Simulation summary

Calculations on the (11-20) facet of GaAlAs2 in P3m1, No. 156 (10.0-Å-thick slab) with GGA-PBEsol yield a CBM depth below vacuum of 4.0 eV. With r²SCAN, we obtain for N(O) (site 6 of 8) in SiO2 in P1, No. 1 (1/16 substitution) a net magnetic moment of the simulation cell (spin only) of 1 μ_B and a largest local magnetic moment (spin contribution) of 0.579 μ_B. With LDA, we obtain for W2Mo in Cmme, No. 67 a heat of formation of 0.0 eV/atom. With WC, we obtain for the (100) facet of Mg4ZnO5 in C2/m, No. 12 (8.6-Å-thick slab) (remark: doubtful: the gap is so narrow that the bands may be crossed or inverted) a calculated minimum direct band gap of 0.141 eV. With GGA-PBEsol, we obtain for a 2D slab of Sn3Se3S2O an enthalpy of mixing from the two-dimensional end members Sn3Se4S2 and Sn3S2O4 of the same structure type of 45.87 meV atom⁻¹. With MACE-MPA-0 (machine-learned potential), we obtain for Na2MgSiO4 in Pc, No. 7 a heat of formation of -2.6 eV/atom. Calculations on WGeSi in Cmcm, No. 63 with rSCAN (remark: doubtful: it includes the strain energy of another functional's geometry) yield a heat of formation of -0.1 eV/atom. In experiments on unstrained ZnSe0.5Te0.5 (alloy, F-43m), the band gap is 2.12 eV. With r²SCAN, we obtain for Zn2SeTe in R3m, No. 160 (+0.5% in-plane biaxial strain, (0001)-oriented (pseudocubic {111})) a calculated max. energy gap near EF of 1.081 eV and a calculated E_gap (HOMO-LUMO) of 1.081 eV. With PET-OMAD-S+D3(BJ) (machine-learned potential), we obtain for the (11-20) facet of Al2CS in R3m, No. 160 (6.9-Å-thick slab) a surface energy σ of 1.6 J/m2. With r²SCAN, we obtain for neutral H(i) in LaYGeO5 in Pc, No. 7 (32-atom cell, μi = μi(pure element)) a formation energy of 2.1 eV. With PBE0, we obtain for InGaMgO4 in R3m, No. 160 a calculated minimum direct band gap of 4.575 eV. With GGA-PBE, we obtain for neutral P(Br) in a sheet of Ge2PBr (+2% in-plane biaxial strain, 32-atom supercell) (remark: doubtful) a CBM depth below vacuum of 4.7 eV.